yttrium(III) bromide (R-3, #148) by HLE17 -> hole effective mass (harmonic mean over directions) 2.591 m_e
C11H24Cl6Al2Te2 (P-1, #2) by DFT (LDA) (remark: doubtful) -> average electron effective mass 4.56 m_e
CaFeOTe (P21/m), -1% biaxial strain in the (001) plane by B3PW91 -> calculated energy gap 2.9 eV
C1 Cr2 Pt1 W1 (P4/mmm, #123), +1% biaxial strain in the (001) plane by DFT-r2SCAN -> electronic density of states near the Fermi level (within about 0.4 eV) 0.689 states/eV per atom, maximum site-projected spin moment 1.967 μB, strain energy 4.083 meV/atom, average of the two in-plane principal stresses (tension taken as positive) 4.869 GPa
C5 Fe1 O5 (C2/c, #15), +1% biaxial strain in the (001) plane by r2SCAN+D3(BJ) -> calculated lowest direct band-gap energy E_dir 3.915 eV
Cd2 Mg2 S3 Se1 (Cmm2, #35) by MACE-MPA-0 (machine-learned potential) -> Voigt–Reuss–Hill shear modulus 15.37 GPa, polycrystalline Young's modulus (Hill) 41.80 GPa, Voigt-Reuss-Hill Poisson ratio ν_VRH 0.360, isotropic aggregate VP 4.399 km/s, shear sound speed (polycrystalline) 2.058 km/s, Debye temperature from elastic constants 233.9 K
zinc-blende beryllium sulphide, +1.5% biaxial strain in the (111) plane, other dimensions held by WC -> average electron effective mass 0.37 m_e
SnWO5 (C2), +3% uniaxial strain along [010] by DFT-r2SCAN -> calculated lowest direct band-gap energy E_dir 2.881 eV
TaVW2C3 (R3m) by PET-OMat-S (machine-learned potential) -> c44 36.32 GPa, Voigt-Reuss-Hill Poisson ratio ν_VRH 0.368, isotropic aggregate VP 5.456 km/s, shear sound speed (polycrystalline) 2.493 km/s, Debye temperature from elastic constants 372.4 K
Mo8 Ti1 V3 (P-4m2, #115) by DFT-PBEsol -> electronic density of states near the Fermi level (within about 0.4 eV) 1.155 states/eV per atom, degree of spin polarisation around EF 9.78 %, maximum site-projected spin moment 0.624 μB
Co1 Pd5 (Cmmm, #65) by optB88-vdW+SOC -> electronic density of states near the Fermi level (within about 0.2 eV) 1.457 states/eV per atom, maximum site-projected spin moment 2.076 μB, magnitude of the largest atomic orbital magnetic moment 0.133 μB
CdZn3SnO6 (R3m) by DFT-r2SCAN -> calculated lowest direct band-gap energy E_dir 0.264 eV
Cs2 Hf1 K2 S4 (C222, #21) by r2SCANh -> calculated energy gap 3.7 eV
Mg2 S4 Sn1 (Fd-3m, #227) by DFT-r2SCAN -> formation energy from the elements -1.1 eV atom⁻¹
Ca3TeO6 (R-3) by LAK -> formation energy from the elements -2.7 eV atom⁻¹
K1 Na1 O6 Ta2 (Amm2, #38), +3% biaxial strain in the (001) plane by DFT-PBEsol -> atomic volume 13 A^3/atom
Ni3 Se4 Tl2 (Fmmm, #69) by BEEF-vdW -> formation energy from the elements -0.3 eV atom⁻¹
Cd1 I4 Ti2 (C2/m, #12), +0.8% biaxial strain in the (001) plane by DFT-HSE06 -> calculated lowest direct band-gap energy E_dir 0.300 eV
YIn3AlN5 (Imm2) by DFT-PBEsol -> shear sound speed (polycrystalline) 2.791 km/s, Debye temperature from elastic constants 380.6 K
PuRuB4 (Cmmm), +3% uniaxial strain along [010], other dimensions held by DFT-PBEsol (remark: not the ground state) -> magnetic moment per atom 0.8 Bohr magnetons per atom
Ag2 Mg1 Se4 Te1 (Imma, #74) by DFT (LDA) (remark: doubtful: it includes the strain energy of another functional's geometry) -> formation energy from the elements -0.3 eV atom⁻¹
Fe1 O6 Sc1 Ti2 (R3, #146) by DFT-r2SCAN -> atomic volume 11 A^3/atom
Ta2FeZn (P4/mmm) by DFT-PBEsol -> lowest zone-centre optic mode frequency (negative when imaginary) 102.3 cm-1
Sr4IrAg3 (R-3m) by optB86b-vdW -> electronic density of states near the Fermi level (within about 0.2 eV) 0.529 states/eV per atom
Ag1 Zr4 (C2/m, #12) by PET-OMAD-S (machine-learned potential) -> Voigt–Reuss–Hill shear modulus 26.18 GPa, polycrystalline Young's modulus (Hill) 71.83 GPa, Voigt-Reuss-Hill Poisson ratio ν_VRH 0.372, isotropic aggregate VP 4.156 km/s, shear sound speed (polycrystalline) 1.877 km/s, Debye temperature from elastic constants 227.9 K
Gd2 Ge1 Ni8 Pb1 (Immm, #71) by DFT-HSE06 -> electronic density of states near the Fermi level (within about 0.4 eV) 0.431 states/eV per atom, degree of spin polarisation around EF 4.84 %, maximum site-projected spin moment 7.061 μB
InGaO3 (P61), -3% uniaxial strain along [0001] by PBEsol+D3(BJ) -> calculated energy gap 2.1 eV [lab value: unstrained InGaO3 (β-Ga2O3 type, C2/m): band gap = 3.3 eV (approximate)]
rhombohedral perovskite LaCuO3, -3% uniaxial strain along [0001] by revTPSS -> calculated energy gap 0.0 eV
Au4 Nb1 Zn3 (P4/mmm, #123) by HISS -> atomic volume 16 A^3/atom
hexagonal diamond Si (P63/mmc) by DFT-PBEsol -> hole effective mass (harmonic mean over directions) 0.264 m_e [lab value: Si (phase not stated): hole mass = 0.16 m_e (smallest effective mass)]
Ga7 In1 S3 Se5 (P3m1, #156), at 4.5 GPa by GLLB-SC -> hole effective mass (harmonic mean over directions) 0.318 m_e
Cd2 S1 Se1 Te2 Zn2 (Amm2, #38), -1.6% biaxial strain in the (001) plane by PBEsol+D3(BJ) -> calculated energy gap 0.6 eV